Calculated properties

We ran PBEsol on HSE06 geometries on an O vacancy with 2 Al in place of 2 Hf beside it (charge -2; 1.3 Å into the monoclinic HfO2 from the interface; nearest its centre are Al at 1.2 Å, Al at 1.6 Å and O at 2.4 Å) in a stack of m-phase HfO₂(001) on an amorphous SiO₂ layer (remark: atoms' shifts narrowly missed their lab check; one small model of the interface; includes a wider rearrangement of the stack) and found that its initial-state O 1s core-electron binding energy shift (ΔCEBE) induced by the defect on one atom lying 3.0 Å from its centre, the lower in value of 2 classes at that radius is -1.08 eV, its defect-induced O 1s core-level binding energy shift (initial-state approximation, single atom at 3.0 Å from the defect centre, higher-valued of 2 groups there) is -0.61 eV, its change in initial-state Si 2p binding energy caused by the defect at one atom 3.0 Å from its centre is -0.80 eV, its initial-state O 1s core-electron binding energy shift (ΔCEBE) induced by the defect on one atom lying 3.2 Å from its centre, the lower in value of 2 classes at that radius is -1.59 eV, its defect-induced O 1s core-level binding energy shift (initial-state approximation, single atom at 3.2 Å from the defect centre, higher-valued of 2 groups there) is -1.17 eV and its change in initial-state Hf 4f binding energy caused by the defect at one atom 3.2 Å from its centre is -0.69 eV.

When interstitial H (charge -1; 1.1 Å into the β-Ga2O3 from the interface; nearest its centre are H at 0.0 Å, Ga at 1.6 Å and Ga at 2.1 Å) in a stack of amorphous SiO₂ layer on beta-Ga₂O₃(-201) is calculated with PBEsol on HSE06 geometries (remark: atoms' shifts narrowly missed their lab check; one small model of the interface; includes a wider rearrangement of the stack; a lower structure may be missing), the initial-state O 1s core-electron binding energy shift (ΔCEBE) induced by the defect on one atom lying 3.2 Å from its centre, the lower in value of 2 classes at that radius is -0.30 eV, the defect-induced O 1s core-level binding energy shift (initial-state approximation, single atom at 3.2 Å from the defect centre, higher-valued of 2 groups there) is -0.18 eV and the change in initial-state Si 2p binding energy caused by the defect at one atom 3.2 Å from its centre is -0.61 eV.

We ran PBEsol on HSE06 geometries on Zn on Al's site (charge -1; 5.2 Å into the amorphous Al2O3 from the interface; nearest its centre are Zn at 0.0 Å, O at 1.9 Å and O at 1.9 Å) in a stack of amorphous Al₂O₃ on an amorphous InGaZn₄O₇ substrate (remark: atoms' shifts narrowly missed their lab check; one small model of the interface) and found that its initial-state O 1s core-electron binding energy shift (ΔCEBE) induced by the defect on one atom lying 1.9 Å from its centre, the lower in value of 2 classes at that radius is -0.93 eV, its defect-induced O 1s core-level binding energy shift (initial-state approximation, single atom at 1.9 Å from the defect centre, higher-valued of 2 groups there) is -0.86 eV, its defect-induced initial-state O 1s binding-energy shift averaged over 2 atoms 2.0 Å from the defect center is -0.61 eV, its change in initial-state Al 2p binding energy caused by the defect at one atom 2.7 Å from its centre is -0.75 eV, its change in initial-state O 1s binding energy caused by the defect at one atom 2.9 Å from its centre is -0.27 eV and its defect-induced initial-state Al 2p binding-energy shift averaged over 2 atoms 3.0 Å from the defect center is -0.56 eV.

We ran PBEsol on HSE06 geometries on Al on Ga's site (charge 0; 2.1 Å into the amorphous InGa3Zn2O8 from the interface; nearest its centre are Al at 0.0 Å, O at 1.8 Å and O at 1.8 Å) in a stack of amorphous Al₂O₃ on an amorphous InGa₃Zn₂O₈ substrate (remark: atoms' shifts narrowly missed their lab check; one small model of the interface) and found that its defect-induced initial-state O 1s binding-energy shift averaged over 2 atoms 3.7 Å from the defect center is 0.01 eV.